RPBE gives Pd vacancy in PdSi (space group Pnma) (remark: the same calculation in r2SCAN missed its lab check on diffusion in compounds; a lower path may exist) an E_m (∥ a) of 2.04 eV, a sum of defect formation energy and migration barrier along a, stoichiometric crystal at 300 °C of 2.78 eV, a migration barrier along c of 2.04 eV and an activation enthalpy for diffusion parallel to c, ΔH_f + ΔH_m, at stoichiometry and 300 °C of 2.78 eV. DFT-LDA gives the perovskite polymorph of BaTiO3 (pseudomorphic (001) layer, equibiaxial strain 0%, crystal symmetry R3m) (remark: not checked against measurements) a deformation energy vs. the unstressed lattice of 0.1 meV per formula unit and a ⟨σ_∥⟩ (tension positive) of 0.0 GPa.